First-principles data

With r2SCAN+rVV10, we obtain for the reaction RuCp2 → C10H9Ru* + H* (by C-H scission, on the surface's metal atoms; RuCp2 = bis(cyclopentadienyl)ruthenium) on W(110) with a (2×1) overlayer of 0.5 ML O in threefold hollow sites (1.13 nm² periodic slab model) a Bader charge on the reacting W atom in the transition state of 0.62 e, a Bader charge on the reacting C atom in the transition state of -0.42 e and a Bader charge on the reacting H atom in the transition state of -0.07 e.